First-principles data

C(O)CCCHCHCHCHCH ring adsorbed on Cu(111)
functional: rev-vdW-DF2
shortest bond from adsorbate C to surface Cu: 2.06 Å
O-C bond length within the adsorbate: 1.22 Å
longest C-C bond length within the adsorbate: 1.50 Å